DFT results

r2SCAN predicts that an O atom (bonded to 4 Ga; 2.86 Å from the defect) at an O vacancy holding one H (charge -1; as H on metal; the missing O was bonded to 2 Ga and 1 Zn; nearest metals Ga at 1.8 Å, Ga at 1.9 Å, Ga at 3.1 Å, Ga at 3.1 Å and Zn at 3.3 Å) in amorphous Ga-Zn mixed oxide with a molar Ga-to-Zn ratio of 2:1 (remark: such values missed their lab check; a learned potential made the glass; metals trap two of the electrons) has a ¹⁷O C_Q of -1.92 MHz and an asymmetry parameter η of the electric field gradient tensor of 0.59.
r2SCAN predicts that a C dangling bond (backed by three C) with added H near the interface of SiO2 on diamond(111) (0.9 Å into the diamond from interface 2) (remark: one site in one model; a lower structure may be missing; not checked against measurements) has a detachment energy of hydrogen as a free atom, with the charge state staying at 0 of 4.45 eV, a binding energy (positive if bound) relative to a free H atom (Fermi level at the VBM of diamond) of 4.45 eV, a binding energy (positive if bound) relative to a free H atom (Fermi level at mid-gap of diamond) of 4.45 eV and a binding energy (positive if bound) relative to a free H atom (Fermi level at the CBM of diamond) of 2.76 eV.